Calculated properties

compound & symmetry & method & remark & magnetization M [μ_B/atom] \\
\hline
Sc$_{16}$Pt$_{15}$GeO$_{56}$ & R$\bar{3}$m & r²SCAN & - & 0.00 \\
Fe$_3$MnTi$_2$ & P6$_3$/mmc & r²SCAN & - & 1.16 \\
crednerite MnCuO$_2$ & - & r2SCAN+rVV10 & - & 0.00 \\
AlAg$_{16}$B$_{15}$Se$_{32}$ & I$\bar{4}$ & r²SCAN & - & 0.00 \\
Ho5Ni2Bi & I4/mcm & r²SCAN & 4f moments left out & 0.00 \\
Sr3Y2Ge3O12 & Ia-3d & r²SCAN & - & 0.00 \\
RuCd$_{16}$Si$_{15}$N$_{32}$ & P1 & r²SCAN & - & 0.00 \\
fresnoite-type V$_3$Rb$_2$O$_8$ & - & r2SCAN+rVV10 & the magnetic order is undecided & 0.08 \\
Bi3SbTe2 & P3m1 & r2SCAN+rVV10 & - & 0.00 \\
HfSc$_4$CN$_4$ & R$\bar{3}$m & r²SCAN & the magnetic order is undecided & 0.01 \\
Sn$_2$CaO$_5$ & Cmcm & r²SCAN & - & 0.00 \\
NiNa$_2$SiO$_4$ & Pc & r2SCAN+U & - & 0.00 \\
delafossite GaCuO$_2$ & - & r²SCAN & - & 0.00 \\
SnAu$_4$Ag & C2 & r²SCAN & - & 0.00 \\
Ga$_9$Ni$_2$Sr$_3$ & Immm & r2SCAN+rVV10 & - & 0.00 \\
Ir$_5$Sc$_3$Si$_2$ & P4/mbm & r²SCAN & - & 0.00 \\
wurtzite HgTe & P63mc & HSE06+D3 & - & 0.00 \\
MgPb$_{15}$O$_{16}$ & Cm & HSE06+D3 & - & 0.00 \\
TlAsO$_2$ & Cc & vdW-DF-cx & - & 0.00 \\
Nb$_4$Rh$_2$PdSe$_{12}$ & C2/m & r2SCAN+rVV10 & - & 0.00 \\
ordered SnTe$_{0.25}$S$_{0.75}$ & Pmn2$_1$ & r2SCAN+rVV10 & - & 0.00 \\
TiP & P6$_3$/mmc & r2SCAN+rVV10 & - & 0.00 \\
Zr2TiO6 & P42/mnm & r2SCAN+rVV10 & - & 0.00 \\
Ag8Hg7WSb8Se16 & P1 & r2SCAN+rVV10 & - & 0.00 \\